* gas-phase reaction TiCl4 + H2 → TiHCl3 + HCl: PBE0-D3(BJ) modulus of the imaginary harmonic frequency of the transition structure 130 cm^-1, R(H-H) at the transition state, bond breaking 1.442 Å, dTS(Ti-Cl), breaking bond 2.850 Å, length of the incipient Cl-H bond at the first-order saddle point 1.332 Å, length of the incipient Ti-H bond at the first-order saddle point 1.711 Å